DFT results

ZrB2 (P6/mmm), Co on B's site, rich limits set by the pure elements or spontaneous vacancies, ignoring other compounds; optB86b-vdW on r2SCAN geometries (remark: not checked against measurements; may not be converged with the cell's size); heat of solution of bulk cobalt at the Zr-rich limit 1.24 eV; heat of solution of bulk cobalt at the B-rich limit 2.82 eV
HfN (hafnium mononitride) (No. 225), interstitial nickel atom; PBEsol on r2SCAN geometries (remark: not checked against measurements; it pushes an atom of N off its site); Ni defect formation energy (reference: elemental bulk Ni) 6.45 eV
Ti₂AlC (No. 194), interstitial molybdenum atom; optB86b-vdW on r2SCAN geometries (remark: not checked against measurements); Mo defect formation energy (reference: elemental bulk Mo) 2.16 eV
Rh (metallic rhodium) (No. 225), C bound to a monovacancy, relative to the vacancy-free host, C adjacent to 5 Rh, CH₄ as C source and H₂ as by-product; r2SCAN meta-GGA (remark: not checked against measurements); energy of solution ΔE_sol (ZPE not included) 3.63 eV; solution energy E_sol including zero-point energy 3.06 eV
methyl-terminated OSG (SiCOH) with Me/Si ≈ 0.33 (Si₃₀C₁₀O₅₅H₃₀ cell), one triplet O2 molecule, at the minimum-energy site of one simulation cell, centre 2.75 Å from the closest atom of the guest-free glass, closest contact O···H = 2.55 Å; r2SCAN on r2SCAN+rVV10 geometries (remark: not checked against measurements; the glass is a bond-switching model; the search can miss sites where the gas takes an electron or reacts); ΔE_sol (free gas → dissolved state, negative if exothermic) -0.07 eV
a-SiOC (9 at.% C, H-free, Si₄₂C₁₀O₆₄ supercell), one Xe atom, at the minimum-energy site of one simulation cell, centre 3.55 Å from the closest atom of the guest-free glass, closest contact Xe···O = 3.56 Å; r2SCAN on r2SCAN+rVV10 geometries (remark: not checked against measurements; the glass is a bond-switching model); ΔE_sol (free gas → dissolved state, negative if exothermic) -0.10 eV
amorphous SiO₂ structure of typical density obtained via bond-switching moves, one N2 molecule, at the minimum-energy site of one simulation cell, centre 3.24 Å from the closest atom of the guest-free glass, closest contact N···O = 3.15 Å; PBE0-D3(BJ) on r2SCAN+rVV10 geometries (remark: not checked against measurements; the glass is a bond-switching model); ΔE_sol (free gas → dissolved state, negative if exothermic) -0.30 eV
TiC (Fm-3m), Pt on Ti's site, rich limits set by the pure elements or spontaneous vacancies, ignoring other compounds; RPBE on r2SCAN geometries (remark: not checked against measurements); heat of solution of bulk platinum at the Ti-rich limit 3.19 eV; heat of solution of bulk platinum at the C-rich limit 2.69 eV
Ta₄N₃ (No. 139), substitutional ruthenium impurity at the nitrogen site, ordered alloy, preferred inequivalent site, μ upper bounds from elemental references or spontaneous vacancy formation, without competing compounds; optB86b-vdW on r2SCAN geometries (remark: not checked against measurements); heat of solution of bulk ruthenium at the Ta-rich limit 5.63 eV; heat of solution of bulk ruthenium at the N-rich limit 6.68 eV
interstitially incorporated Ru in amorphous In₂O₃, total charge -1, EF halfway between the band edges, sample mean over cells with the metal at each cell's lowest-energy site; PBEsol on r2SCAN geometries (remark: not checked against measurements; a learned potential made the glass; charge or spin leaves the guest in some cells); solution energy with respect to elemental bulk Ru 2.54 eV; solution energy relative to a free Ru atom -5.23 eV
Pd (palladium) (No. 225), interstitial oxygen atom, ground-state configuration, O adjacent to 4 Pd, O₂ gas as the O reservoir; PBEsol on rescaled r2SCAN geometries (remark: the same calculation in r2SCAN missed its lab check on heats of solution; run without spin, though r2SCAN would give the crystal moments); energy of solution ΔE_sol (ZPE not included) 0.83 eV; dissolution energy with r2SCAN zero-point correction 0.87 eV
interstitially incorporated Zn in amorphous Si₄O₅N₂, for q = 0, averaged over cells with only the lowest-energy site of each counted; DD-PBE0 on r2SCAN geometries (remark: not checked against measurements; a learned potential made the glass); solution energy relative to a free Zn atom -0.75 eV
CoSi₂ (cobalt disilicide) (No. 225), substitutional nickel impurity at the cobalt site; RPBE on r2SCAN geometries (remark: not checked against measurements); Ni impurity formation energy, referenced to bulk Ni and bulk Co -0.04 eV
PtAl₂ (platinum dialuminide) (No. 225), bound N–vacancy pair, with the vacancy on the Pt site,, relative to the defect-free crystal, N adjacent to 4 Al, NH₃ as N source and H₂ as by-product, pure Pt as reservoir for the removed Pt; r2SCAN meta-GGA (remark: not checked against measurements); energy of solution ΔE_sol (ZPE not included) 3.35 eV; solution energy E_sol including zero-point energy 2.90 eV
excess Ru atom dissolved in porous OSG (SiCOH) at two methyl groups per three Si, for q = 0, averaged over cells with only the lowest-energy site of each counted; r2SCAN meta-GGA (remark: not checked against measurements; the glass is a bond-switching model); solution energy with respect to elemental bulk Ru 4.28 eV; solution energy relative to a free Ru atom -1.99 eV
RhAl (rhodium aluminide) (No. 221), interstitial oxygen atom, ground-state configuration, O adjacent to 2 Al, O₂ gas as the O reservoir; r2SCAN meta-GGA (remark: not checked against measurements); energy of solution ΔE_sol (ZPE not included) 0.31 eV; solution energy E_sol including zero-point energy 0.34 eV
added ruthenium atom in amorphous SiO₂ with OH/Si = 1/6, total charge +3, EF halfway between the band edges, sample mean over cells with the metal at each cell's lowest-energy site; PBEsol on r2SCAN geometries (remark: not checked against measurements; the glass is a bond-switching model); solution energy with respect to elemental bulk Ru 9.62 eV; solution energy relative to a free Ru atom 1.86 eV
CoAl (cobalt aluminide) (No. 221), bound F–vacancy pair, with the vacancy on the Al site,, 4 Al and 1 Co neighbouring F, after migration of one Co from its own sublattice to that of Al, energy to create the vacancy included, F supplied by F₂ gas, Al removed to a pure Al reservoir; PBEsol on rescaled r2SCAN geometries (remark: not checked against measurements; run without spin, though r2SCAN would give the crystal moments; run without spin, though it lies lower with spin); energy of solution ΔE_sol (ZPE not included) 1.75 eV; dissolution energy with r2SCAN zero-point correction 1.75 eV
In dissolved interstitially in amorphous silicon nitride SiN:H with 20% H, for q = 0, averaged over cells with only the lowest-energy site of each counted; r2SCAN+rVV10 on r2SCAN geometries (remark: not checked against measurements; the glass is a bond-switching model; the guest binds to a flaw of the glass in some cells); solution energy with respect to elemental bulk In 1.65 eV; solution energy relative to a free In atom -0.99 eV
RuAl (Pm-3m), interstitial B, most stable site, B next to 2 Al and 4 Ru, B taken from B2H6 with release of H2; RPBE on rescaled r2SCAN geometries (remark: not checked against measurements); energy of solution ΔE_sol (ZPE not included) 0.97 eV; dissolution energy with r2SCAN zero-point correction 0.67 eV
TiAl (P4/mmm), N trapped at a vacancy of Al, N next to 1 Al and 4 Ti, including the vacancy's formation, N taken from N2 gas, removed Al referred to the pure element; RPBE on rescaled r2SCAN geometries (remark: not checked against measurements; run without spin, though r2SCAN would give the crystal moments); energy of solution ΔE_sol (ZPE not included) 0.30 eV; dissolution energy with r2SCAN zero-point correction 0.32 eV
hydrogenated amorphous silicon carbide (SiC:H) with 42% H (modelled as Si40C44H60), one triplet O2 molecule, at one cell's lowest site, centred 2.45 Å from the nearest atom of the undisturbed glass, closest contact O to H 2.41 Å; PBE0-D3(BJ) on r2SCAN+rVV10 geometries (remark: not checked against measurements; the glass is a bond-switching model; the search can miss sites where the gas takes an electron or reacts); ΔE_sol (free gas → dissolved state, negative if exothermic) -0.16 eV
Ta4N5 (I4/m), Cu on Ta's site, rich limits set by the pure elements or spontaneous vacancies, ignoring other compounds; RPBE on r2SCAN geometries (remark: not checked against measurements); heat of solution of bulk copper at the Ta-rich limit 3.28 eV; heat of solution of bulk copper at the N-rich limit 1.52 eV
Ru₂Al₃ (No. 139), interstitial nitrogen atom, lowest-energy site, N coordinated by 2 Al and 4 Ru, relative to gas-phase N₂; RPBE on rescaled r2SCAN geometries (remark: not checked against measurements); energy of solution ΔE_sol (ZPE not included) 0.90 eV; dissolution energy with r2SCAN zero-point correction 0.94 eV